Simulation summary

formula & symmetry & theory & density of states within about 0.4 eV of the Fermi energy [states/eV per atom] \\
\hline
HfZr4CN4 & R3m & r2SCAN & 0.289 \\